First-principles data

Pd1 S3 Se1 Zr2 in Pm, No. 6; DFT-r2SCAN; magnetization M 0.0 Bohr magnetons per atom
Nb1 Sn1 Ti2 in Fm3̄m, No. 225; DFT-r2SCAN; density 7.16 g/cm³; ΔE vs. competing phases 65 meV atom⁻¹; cohesive energy Ec 5.06 eV/atom; electronic DOS g(EF) 0.84 per eV per atom
Br2 Cs3 Ge1 I3 in Cmcm, No. 63; r²SCAN+rVV10; density 4.09 g/cm³; ΔE vs. competing phases 16 meV atom⁻¹; cohesive energy Ec 2.95 eV/atom
La1 Y1 in P6₃/mmc, No. 194; anisotropic Eliashberg theory in PBEsol; superconducting critical temperature Tc (anisotropic Migdal–Eliashberg) 4.4 K [lab value: La1 Y1 (phase not stated): superconducting temperature = 1.7 K]